Computed values

formula & symmetry & system & functional & result \\
\hline
Mo3VSe7Te & P3m1 & Sb_{Se} center (site 7 of 7), 3.57% Sb & rVV10 & a-axis length 3.402 angstrom; lattice constant c 26.27 angstrom; average bond length at the dopant site (3 nearest neighbors) 2.781 angstrom; change in cell volume per atom 0.493 % \\
In5PAsSb3 & Imm2 & - & DFT (r2SCAN) & a-axis length 4.485 angstrom; b 4.485 angstrom; lattice constant c 31.64 angstrom \\
La2ZrRh4Sb3 & P-4m2 & Bi_{Sb} center (5-fold site), 1 in 9 & DFT (r2SCAN) & a-axis length 4.409 angstrom; lattice constant c 11.22 angstrom; average bond length at the dopant site (5 nearest neighbors) 2.719 angstrom; change in cell volume per atom 0.678 % \\
VSn3S6Se2 & P2/m & - & r2SCAN+D3(BJ) & a-axis length 6.360 angstrom; b 3.596 angstrom; lattice constant c 11.97 angstrom \\
Zr2CuGe4 & Cmcm & Al_{Ge} center (site 2 of 4), 6.25% Al & DFT (r2SCAN) & a-axis length 3.807 angstrom; b 33.35 angstrom; lattice constant c 3.798 angstrom; average bond length at the dopant site (6 nearest neighbors) 2.689 angstrom; change in cell volume per atom -0.027 % \\
TaMo3Se7Te & P3m1 & Br_{Te} center, 1 in 4 & r2SCAN+D3(BJ) & a-axis length 3.361 angstrom; lattice constant c 25.98 angstrom; average bond length at the dopant site (3 nearest neighbors) 2.591 angstrom; change in cell volume per atom -1.028 % \\
BaCaCuBiO5 & P4mm & - & DFT (r2SCAN) & a-axis length 4.004 angstrom; lattice constant c 8.577 angstrom \\
Ti2Mo6CN3 & C2 & - & DFT (r2SCAN) & a-axis length 6.007 angstrom; b 7.942 angstrom; lattice constant c 6.032 angstrom \\
Sn2GeSi3N8 & Cm & - & DFT (r2SCAN) & a-axis length 10.09 angstrom; b 5.824 angstrom; lattice constant c 5.910 angstrom \\
TiMnCu4Ga2 & P4/mmm & - & DFT (PBEsol) & a-axis length 4.221 angstrom; lattice constant c 5.762 angstrom \\
Hf4NbN5 & I4/m & - & DFT (r2SCAN) & a-axis length 7.128 angstrom; lattice constant c 4.506 angstrom \\
Pd3NiSe8 & C2/m & - & r2SCAN+D3(BJ) & a-axis length 9.776 angstrom; b 7.398 angstrom; lattice constant c 8.040 angstrom \\